Ga2O3 in the amorphous phase, Ga atom (bonded to 4 O at 1.83 to 1.92 Å), quenched, defect-free, sample ID 7 by LAK on r²SCAN geometries (remark: such values missed their lab check; a learned potential made the glass) => ⁷¹Ga QCC (C_Q) 27.8 MHz
orthorhombic RhSi (space group Pnma, #62), V_Si–Ar complex, Ar coordinated by 6 Rh and 4 Si, vacancy formation energy included, Ar referenced to Ar gas and removed Si to elemental Si by PBEsol on rescaled r²SCAN geometries (remark: not checked against measurements) => E_sol (no ZPE) 7.62 eV, solution energy with zero-point vibrational energy (ZPVE) evaluated at the r2SCAN level 7.66 eV
fluorine-passivated Si(100)-2×1 surface with a single F on every dimer atom, surface Si atom (bonded to F and 3 Si, and to O of the adsorbate; 1.4 Å below the adsorbate-free surface's top heavy atom) beside reacted RuO4 (split into O2Ru (on Si) and 2 × O (on Si)), 0.85 nm⁻² coverage by r²SCAN+rVV10 (remark: other products may be lower) => d(Si–F) 1.61 Å, smallest bonded Si–Si distance 2.36 Å, maximum Si–Si bond length 2.55 Å, bond length between surface Si and adsorbate O 1.80 Å
4H-SiC, vacant C site paired with interstitial H, cubic-like C lattice site (k), N↑ − N↓ = 1 at charge +2 and 0 at charge +1 (moments in μB), local-minimum but not lowest-energy structure at charge +2 by HISS (remark: one charge is never the lowest (negative U); such values missed their lab check) => E_em for electron capture at q = +2 (vertical, if radiative) 1.83 eV, vertical absorption energy for exciting an electron from the defect at charge +1 to the conduction band 3.63 eV, E_em^vert (h⁺ capture, initial q = +1) 0.06 eV, Franck-Condon photoionization energy for hole release from charge +2 1.85 eV